Calculated properties

[ωB97M-V/SMD//B3LYP-D4] Ge–Ge bond cleavage by water in the Ge cluster model GeH₂(GeH₃)-GeH₃ in the aqueous phase, 1 further explicit water, in pure water, direct path with no adduct (remark: this method missed its lab check): G_rel of the reactant complex (RC) at 25 °C, with the infinitely separated reactants set to zero = 19.4 kJ mol⁻¹, ΔG(TS) relative to separated reactants (Ge–O formation, Ge–Ge scission, H transfer, 25 °C) = 191.4 kJ mol⁻¹, ΔG(separated reactants → product complex) at 25 °C = 36.5 kJ mol⁻¹
[ωB97M-V/C-PCM//B3LYP-D4] aqueous cleavage of the Si-O bond of Si(CH3)2-O in the ring Si(CH3)2O(SiH2O) (a cluster model of a low-k organosilicate) by acid hydrolysis with H3O⁺, 3 further explicit waters, etchant at 1 mol/L, associative path (remark: this method missed its lab check; probably too high, as the hydronium must stay beside the bond): G_rel of the reactant complex (RC) at 25 °C, with the infinitely separated reactants set to zero = 41.0 kJ mol⁻¹, relative Gibbs energy of TS1 (Si-O formation, 25 °C, separated reactants taken as zero) = 48.3 kJ mol⁻¹, Gibbs free energy change for forming the intermediate adduct from the separated reactants at 25 °C = 51.9 kJ mol⁻¹, free energy of the second transition state (Si–O bond breaking and hydrogen transfer) with respect to the isolated reactants at 25 °C = 51.3 kJ mol⁻¹, ΔG(separated reactants → product complex) at 25 °C = -53.8 kJ mol⁻¹
[LC-ωPBE-D3(BJ)/SMD//B3LYP-D4] the aqueous cleavage of the In-O bond of InF2(H2O)-OIn(OH)2(H2O) (a cluster model of In2O3) by H3PO4, 3 further explicit waters, etchant at 1 mol/L, a path on which the metal first binds the new group (remark: this method missed its lab check; includes the metal's uptake of water; the metal may hold too few waters; forms with a further bridge, which can be much lower, were left out): G_rel of the reactant complex (RC) at 25 °C, with the infinitely separated reactants set to zero = -99.3 kJ mol⁻¹, relative Gibbs energy of TS1 (In-O formation, 25 °C, separated reactants taken as zero) = -83.7 kJ mol⁻¹, intermediate free energy referenced to the free reactants (bond not yet broken, entering group other than water bonded to the metal, 25 °C) = -116.4 kJ mol⁻¹, free energy of the second transition state (In–O bond breaking and hydrogen transfer) with respect to the isolated reactants at 25 °C = -84.1 kJ mol⁻¹, ΔG(separated reactants → product complex) at 25 °C = -92.5 kJ mol⁻¹
[ωB97M-V/C-PCM//B3LYP-D4] aqueous oxidation of the Si-Si bond of SiF-Si at a corner of a ten-atom cage cut from silicon and capped with H, as on a (111) face (a cluster model of silicon) by H2O2 with F⁻, 3 further explicit waters, etchant at 1 mol/L, its parts already together, multistep oxidation (remark: this method missed its lab check): G_rel of the reactant complex (RC) at 25 °C, with the infinitely separated reactants set to zero = 30.1 kJ mol⁻¹, G_rel of the 1st TS (Si–O formation with 2-fold H transfer, 25 °C, separated reactants as reference) = 72.7 kJ mol⁻¹, Gibbs free energy change for forming the intermediate adduct from the separated reactants at 25 °C = 33.2 kJ mol⁻¹, ΔG(25 °C) for separated reactants → TS2 (Si–Si and O–O cleavage with Si–O formation and H transfer) = 71.7 kJ mol⁻¹, ΔG(separated reactants → product complex) at 25 °C = -480.7 kJ mol⁻¹
[ωB97M-V/SMD//B3LYP-D4] Si-H bond cleavage of cluster SiH₂(GeH₃)-H (SiGe model) by acid hydrolysis, H₃O⁺(aq), 3 further explicit waters, etchant at 1 mol/L, direct path with no adduct (remark: this method missed its lab check; probably too high, as the hydronium must stay beside the bond): G_rel of the reactant complex (RC) at 25 °C, with the infinitely separated reactants set to zero = 32.9 kJ mol⁻¹, relative Gibbs free energy of the TS for Si–O formation, Si–H cleavage and 3 H transfers at 25 °C (separated reactants = 0) = 132.7 kJ mol⁻¹, ΔG(separated reactants → product complex) at 25 °C = -11.4 kJ mol⁻¹
[LC-ωPBE-D3(BJ)/SMD//B3LYP-D4] the aqueous cleavage of the Ge-N bond of GeF3-NHGe(OH)3 (a cluster model of the oxidised surface of a nitride of Ge) by acid hydrolysis with H3O⁺, 3 further explicit waters, etchant at 1 mol/L, associative path (remark: this method missed its lab check; probably too high, as the hydronium must stay beside the bond): G_rel of the reactant complex (RC) at 25 °C, with the infinitely separated reactants set to zero = 34.4 kJ mol⁻¹, ΔG of the first intermediate (adduct) vs. separated reactants at 25 °C = 27.7 kJ mol⁻¹, ΔG‡(TS2, H transfer) measured from the separated reactants at 25 °C = 27.9 kJ mol⁻¹, relative Gibbs energy of the adduct INT2 (25 °C, separated reactants as zero) = 3.9 kJ mol⁻¹, G(INT3, adduct) − G(separated reactants) at 25 °C = -4.4 kJ mol⁻¹, Gibbs free energy of TS4 (Ge–O bond formation) relative to the separated reactants at 25 °C = 7.9 kJ mol⁻¹
[ωB97M-V/SMD//B3LYP-D4] AlF₂(H₂O)–NHAl(OH)₂(H₂O) + H2O (aqueous Al–N cleavage, AlN cluster model), 3 further explicit waters, in pure water, hydrolysis (remark: this method missed its lab check; includes the metal's uptake of water; the metal may hold too few waters; forms with a further bridge, which can be much lower, were left out): G_rel of the reactant complex (RC) at 25 °C, with the infinitely separated reactants set to zero = -23.0 kJ mol⁻¹, activation free energy ΔG‡ for breaking the Al-N bond at 25 °C (referenced to infinitely separated reactants) = 39.0 kJ mol⁻¹, ΔG(separated reactants → product complex) at 25 °C = -59.4 kJ mol⁻¹
[r2SCAN-D4/SMD//B3LYP-D4] aqueous-phase reaction of Si(OH)₃-OH with F⁻ that breaks the Si–O bond, 1 further explicit water, etchant at 1 mol/L, associative path (remark: this method missed its lab check; with so few waters the separated reactants lie too high, so the etchant seems too reactive): G_rel of the reactant complex (RC) at 25 °C, with the infinitely separated reactants set to zero = -22.9 kJ mol⁻¹, relative Gibbs energy of TS1 (Si-F formation, 25 °C, separated reactants taken as zero) = -1.4 kJ mol⁻¹, Gibbs free energy change for forming the intermediate adduct from the separated reactants at 25 °C = -14.1 kJ mol⁻¹, free energy of the second transition state (Si–O bond breaking and hydrogen transfer) with respect to the isolated reactants at 25 °C = 33.2 kJ mol⁻¹, ΔG(separated reactants → product complex) at 25 °C = -11.4 kJ mol⁻¹
[ωB97M-V/SMD//B3LYP-D4] hydrolysis of the Si–O bond of SiH₃-OH in aqueous solution, 3 further explicit waters, in pure water, associative path (remark: this method missed its lab check): G_rel of the reactant complex (RC) at 25 °C, with the infinitely separated reactants set to zero = 12.1 kJ mol⁻¹, Gibbs free energy change for forming the intermediate adduct from the separated reactants at 25 °C = 94.6 kJ mol⁻¹, ΔG(separated reactants → product complex) at 25 °C = 12.0 kJ mol⁻¹
[DLPNO-CCSD(T)/CBS//B3LYP-D4 plus ωB97M-V/SMD solvation] aqueous cleavage of the Si-O bond of Si(SiH3)3-OH (a cluster model of silicon) by F⁻, 3 further explicit waters, etchant at 1 mol/L, associative path (remark: this method missed its lab check): G_rel of the reactant complex (RC) at 25 °C, with the infinitely separated reactants set to zero = 19.5 kJ mol⁻¹, ΔG(separated reactants → product complex) at 25 °C = 93.7 kJ mol⁻¹
[ωB97M-V/SMD//B3LYP-D4] H₃O⁺-assisted cleavage of the Hf–N bond in HfF₃-NH₂ (a model cluster for the oxidized hafnium nitride surface) by HF in water, 3 further explicit waters, etchant at 1 mol/L, its parts already together, a path on which the metal first binds the new group (remark: this method missed its lab check; includes the metal's uptake of water; the metal may hold too few waters): G_rel of the reactant complex (RC) at 25 °C, with the infinitely separated reactants set to zero = -179.6 kJ mol⁻¹, first transition-state free energy with respect to infinitely separated reactants (hafnium–fluorine bond formation and hydrogen transfer, 25 °C) = -162.2 kJ mol⁻¹, intermediate free energy referenced to the free reactants (bond not yet broken, entering group other than water bonded to the metal, 25 °C) = -195.2 kJ mol⁻¹, ΔG_TS2 (Hf-N breaking + 2 H transfers, T = 25 °C, relative to the free reactants) = -148.2 kJ mol⁻¹, ΔG(separated reactants → product complex) at 25 °C = -244.4 kJ mol⁻¹
[ωB97M-V/C-PCM//B3LYP-D4] In–N bond cleavage in InF₂(H₂O)-NHIn(OH)₂(H₂O) (a cluster model of InN) by H₃PO₄ in aqueous solution, 3 further explicit waters, etchant at 1 mol/L, a path on which the metal first binds the new group (remark: this method missed its lab check; includes the metal's uptake of water; the metal may hold too few waters; forms with a further bridge, which can be much lower, were left out): G_rel of the reactant complex (RC) at 25 °C, with the infinitely separated reactants set to zero = -109.5 kJ mol⁻¹, relative Gibbs energy of TS1 (In-O formation, 25 °C, separated reactants taken as zero) = -86.9 kJ mol⁻¹, intermediate free energy referenced to the free reactants (bond not yet broken, entering group other than water bonded to the metal, 25 °C) = -127.2 kJ mol⁻¹, free energy of the second transition state (In–N bond breaking and hydrogen transfer) with respect to the isolated reactants at 25 °C = -35.2 kJ mol⁻¹, ΔG(separated reactants → product complex) at 25 °C = -146.9 kJ mol⁻¹
[ωB97M-V/C-PCM//B3LYP-D4] Al(OH)₂(H₂O)-NH₂ + Br₂ reaction in water (Al–N bond oxidation, cluster model of AlN), 3 further explicit waters, etchant at 1 mol/L, multistep oxidation (remark: this method missed its lab check; includes the metal's uptake of water; the metal may hold too few waters): G_rel of the reactant complex (RC) at 25 °C, with the infinitely separated reactants set to zero = 18.7 kJ mol⁻¹, relative Gibbs energy of TS1 (N-Br formation, 25 °C, separated reactants taken as zero) = 91.3 kJ mol⁻¹, G_rel(INT1), separated-reactant reference, intact bond and no new group other than water on the metal, 25 °C = 23.4 kJ mol⁻¹, relative free energy of the second intermediate (reference: separated reactants), bond not yet broken, oxidant already split, no new ligand apart from water on the metal, 25 °C = 3.6 kJ mol⁻¹, ΔG(separated reactants → product complex) at 25 °C = -3.6 kJ mol⁻¹
[LC-ωPBE-D3(BJ)/SMD//B3LYP-D4] aqueous-phase reaction of H₂O₂ with the tin silicate model cluster SnF₃–OSi(OH)₃ that breaks the Sn–O bond but preserves the O–O bond, 3 further explicit waters, etchant at 1 mol/L, a path on which the metal first binds the new group (remark: this method missed its lab check; includes the metal's uptake of water; the metal may hold too few waters; forms with a further bridge, which can be much lower, were left out): G_rel of the reactant complex (RC) at 25 °C, with the infinitely separated reactants set to zero = -105.1 kJ mol⁻¹, relative Gibbs energy of TS1 (Sn-O formation, 25 °C, separated reactants taken as zero) = -56.4 kJ mol⁻¹, Gibbs free energy at 25 °C of intermediate Int1 (after the metal binds a new ligand other than water, before bond cleavage) referenced to the infinitely separated reactants = -99.5 kJ mol⁻¹, Gibbs free energy change from the isolated reactants to the second transition state (involving 2 H transfers) at 25 °C = -82.9 kJ mol⁻¹, second-intermediate free energy referenced to the free reactants (bond not yet broken, entering group other than water bonded to the metal, 25 °C) = -87.9 kJ mol⁻¹, Gibbs energy ΔG of the Sn–O bond-breaking transition state TS3 at 25 °C referenced to infinitely separated reactants = -34.2 kJ mol⁻¹
[PBE0-D3(BJ)/SMD//B3LYP-D4] the aqueous cleavage of the Hf-O bond of Hf(OH)3-OZr(OH)3 (a cluster model of doped or mixed HfO2) by F⁻, 3 further explicit waters, etchant at 1 mol/L, a path on which the metal first binds the new group (remark: this method missed its lab check; includes the metal's uptake of water; the metal may hold too few waters; forms with a further bridge, which can be much lower, were left out): G_rel of the reactant complex (RC) at 25 °C, with the infinitely separated reactants set to zero = -38.0 kJ mol⁻¹, relative Gibbs energy of TS1 (Hf-F formation, 25 °C, separated reactants taken as zero) = -13.5 kJ mol⁻¹, intermediate free energy referenced to the free reactants (bond not yet broken, entering group other than water bonded to the metal, 25 °C) = -89.5 kJ mol⁻¹, Gibbs free energy of TS2 (Hf–O bond cleavage) relative to the separated reactants at 25 °C = -39.3 kJ mol⁻¹
[r2SCAN-D4/SMD//B3LYP-D4] the aqueous cleavage of the Si-C bond of Si(OH)3-CH2SiH3 (a cluster model of SiC or SiCO) by water, 6 further explicit waters, in pure water, associative path (remark: this method missed its lab check): G_rel of the reactant complex (RC) at 25 °C, with the infinitely separated reactants set to zero = 1.0 kJ mol⁻¹, Gibbs free energy change for forming the intermediate adduct from the separated reactants at 25 °C = 60.4 kJ mol⁻¹, relative Gibbs energy of TS2 at 25 °C (Si-C cleavage and 2 H transfers, separated reactants = 0) = 158.5 kJ mol⁻¹, ΔG(separated reactants → product complex) at 25 °C = -79.4 kJ mol⁻¹
[LC-ωPBE-D3(BJ)/SMD//B3LYP-D4] the aqueous cleavage of the Si-O bond of Si(CH2CH2CF3)(OH)2-OSiH3 (a cluster model of a low-k film or a silane's monolayer) by HF with H3O⁺, 3 further explicit waters, etchant at 1 mol/L, its parts already together, associative path (remark: this method missed its lab check): G_rel of the reactant complex (RC) at 25 °C, with the infinitely separated reactants set to zero = 25.9 kJ mol⁻¹, G_rel of the 1st TS (Si–F formation with 3-fold H transfer, 25 °C, separated reactants as reference) = 76.1 kJ mol⁻¹, ΔG of the first intermediate (adduct) vs. separated reactants at 25 °C = 37.5 kJ mol⁻¹, ΔG‡(TS2, H transfer) measured from the separated reactants at 25 °C = 56.7 kJ mol⁻¹, relative Gibbs energy of the adduct INT2 (25 °C, separated reactants as zero) = 50.4 kJ mol⁻¹, G(INT3, adduct) − G(separated reactants) at 25 °C = 50.5 kJ mol⁻¹
[ωB97M-V/C-PCM//B3LYP-D4] SiH₂(GeH₃)-H + CH3CO3H + HF in water, oxidation at the Si-H bond (cluster model of SiGe), 3 further explicit waters, etchant at 1 mol/L, its parts already together, multistep oxidation (remark: this method missed its lab check): G_rel of the reactant complex (RC) at 25 °C, with the infinitely separated reactants set to zero = 33.4 kJ mol⁻¹, Gibbs free energy change for forming the intermediate adduct from the separated reactants at 25 °C = 103.9 kJ mol⁻¹, Gibbs free energy of TS2 (H–O bond formation, Si–H and O–O bond cleavage) relative to the separated reactants at 25 °C = 146.8 kJ mol⁻¹, ΔG(separated reactants → product complex) at 25 °C = -389.9 kJ mol⁻¹
[ωB97M-V/SMD//B3LYP-D4] the aqueous cleavage of the Si-O bond of Si(OSiH3)(OH)2-OH (a cluster model of SiO2) by acid hydrolysis with H3O⁺, 3 further explicit waters, etchant at 1 mol/L, associative path (remark: this method missed its lab check; probably too high, as the hydronium must stay beside the bond): G_rel of the reactant complex (RC) at 25 °C, with the infinitely separated reactants set to zero = 28.7 kJ mol⁻¹, first transition-state free energy with respect to infinitely separated reactants (silicon–oxygen bond formation and hydrogen transfer, 25 °C) = 71.4 kJ mol⁻¹, Gibbs free energy change for forming the intermediate adduct from the separated reactants at 25 °C = 60.8 kJ mol⁻¹, free energy of the second transition state (Si–O bond breaking and hydrogen transfer) with respect to the isolated reactants at 25 °C = 71.0 kJ mol⁻¹, ΔG(separated reactants → product complex) at 25 °C = 30.2 kJ mol⁻¹
[DLPNO-CCSD(T)/CBS//B3LYP-D4 plus ωB97M-V/SMD solvation] F⁻-induced Si-H bond rupture in the SiH₂(GeH₃)-H cluster of SiGe, with NH₄⁺, in water, 3 further explicit waters, etchant at 1 mol/L, its parts already together, associative path (remark: this method missed its lab check): G_rel of the reactant complex (RC) at 25 °C, with the infinitely separated reactants set to zero = 36.0 kJ mol⁻¹, relative Gibbs energy of TS1 (Si-F formation, 25 °C, separated reactants taken as zero) = 77.2 kJ mol⁻¹, Gibbs free energy change for forming the intermediate adduct from the separated reactants at 25 °C = 51.8 kJ mol⁻¹, G_rel of the second TS (Si–H bond rupture with H transfer, 25 °C, zero at the isolated reactants) = 103.1 kJ mol⁻¹, ΔG(separated reactants → product complex) at 25 °C = -14.6 kJ mol⁻¹
[PBE0-D3(BJ)/SMD//B3LYP-D4] reaction of the HF₂⁻ anion with AlCl₂(H₂O)–OAl(OH)₂(H₂O) (model compound for Al₂O₃) that cleaves the Al–O linkage in water, 3 further explicit waters, etchant at 1 mol/L, a path on which the metal first binds the new group (remark: this method missed its lab check; includes the metal's uptake of water; the metal may hold too few waters; forms with a further bridge, which can be much lower, were left out): G_rel of the reactant complex (RC) at 25 °C, with the infinitely separated reactants set to zero = -26.3 kJ mol⁻¹, first transition-state free energy with respect to infinitely separated reactants (aluminum–fluorine bond formation and hydrogen transfer, 25 °C) = 0.5 kJ mol⁻¹, Gibbs free energy at 25 °C of intermediate Int1 (after the metal binds a new ligand other than water, before bond cleavage) referenced to the infinitely separated reactants = -48.1 kJ mol⁻¹, free energy of the Al–F bond-forming/H-transfer transition state TS2 at 25 °C relative to the reactants at infinite separation = -26.3 kJ mol⁻¹, second-intermediate free energy referenced to the free reactants (bond not yet broken, entering group other than water bonded to the metal, 25 °C) = -63.1 kJ mol⁻¹, Gibbs energy ΔG of the Al–O bond-breaking transition state TS3 at 25 °C referenced to infinitely separated reactants = -39.4 kJ mol⁻¹
[PBE0-D3(BJ)/SMD//B3LYP-D4] Si–N bond-breaking reaction between OH⁻ and SiF₂-NH in the Si3N4 model ring SiF₂NH(SiH₂NH)₃ under aqueous conditions, 3 further explicit waters, etchant at 1 mol/L, associative path (remark: this method missed its lab check): G_rel of the reactant complex (RC) at 25 °C, with the infinitely separated reactants set to zero = 25.1 kJ mol⁻¹, relative Gibbs energy of TS1 (Si-O formation, 25 °C, separated reactants taken as zero) = 47.2 kJ mol⁻¹, ΔG of the first intermediate (adduct) vs. separated reactants at 25 °C = 35.0 kJ mol⁻¹, relative Gibbs energy of the adduct INT2 (25 °C, separated reactants as zero) = -35.8 kJ mol⁻¹, G(INT3, adduct) − G(separated reactants) at 25 °C = 11.4 kJ mol⁻¹, Gibbs energy ΔG of the fourth TS (silicon–nitrogen bond cleavage and hydrogen transfer) relative to the separate reactants at 25 °C = 18.8 kJ mol⁻¹
[PBE0-D3(BJ)/SMD//B3LYP-D4] the aqueous cleavage of the Sn-O bond of Sn(OH)3-OSn(OH)3 (a cluster model of SnO2) by water, 4 further explicit waters, in pure water, hydrolysis (remark: this method missed its lab check; includes the metal's uptake of water; the metal may hold too few waters; forms with a further bridge, which can be much lower, were left out): G_rel of the reactant complex (RC) at 25 °C, with the infinitely separated reactants set to zero = -86.8 kJ mol⁻¹, transition-state Gibbs energy measured from the separated reactants, for breaking of the Sn-O bond and transfer of H, 25 °C = -47.4 kJ mol⁻¹, ΔG(separated reactants → product complex) at 25 °C = -60.3 kJ mol⁻¹
[PBE0-D3(BJ)/SMD//B3LYP-D4] aqueous cleavage of the Si-H bond of SiH(NH2)2-H (a cluster model of hydrogen-rich nitride or polysilazane) by HF, 3 further explicit waters, etchant at 1 mol/L, associative path (remark: this method missed its lab check): G_rel of the reactant complex (RC) at 25 °C, with the infinitely separated reactants set to zero = 4.1 kJ mol⁻¹, relative Gibbs energy of TS1 (Si-F formation, 25 °C, separated reactants taken as zero) = 19.4 kJ mol⁻¹, ΔG of the first intermediate (adduct) vs. separated reactants at 25 °C = -47.5 kJ mol⁻¹, Gibbs free energy change from the free reactants to the second transition state (formation of the Si–O bond and 2 hydrogen transfers) at 25 °C = 19.6 kJ mol⁻¹, relative Gibbs energy of the adduct INT2 (25 °C, separated reactants as zero) = -65.6 kJ mol⁻¹, ΔG_rel(TS3) vs. separated reactants, Si-H dissociation plus H transfer, 25 °C = 15.0 kJ mol⁻¹